fcc Pt, dilute Sb impurity | r2SCAN (remark: it replaces Pt) | heat of solution with respect to the pure elemental solute: -0.67 eV | solution enthalpy at the solid solubility limit: 0.38 eV | volume change ΔV: 4.4 Å³ per solute atom | strongest solute–vacancy binding energy among neighboring sites: 0.33 eV
orthorhombic VMnO4 (0 0 1) surface in Imma, terminated by 2 O, with V beneath | r²SCAN+U | surface energy: 0.37 J m-2
monoclinic C7H6Cl2N4 in P2_1/c, fluorine on the chlorine site, site 4e at 0.39 0.1 0.78, in equilibrium with the phases into which the crystal would decompose | r²SCAN+rVV10 with HSE06 band edges | defect formation energy at the valence band maximum (q = 0): 0.43 eV
rutile SnO2 in P42/mnm, Ru on Sn's site, in the growth that favours it most | r²SCAN with HSE06 band edges | midgap formation energy: 0.15 eV